Calculations on Hf3TiN2 (space group Amm2) (+0.5% biaxial strain in the (001) plane) with DFT-HSE06 yield a calculated band gap of 0.00 eV.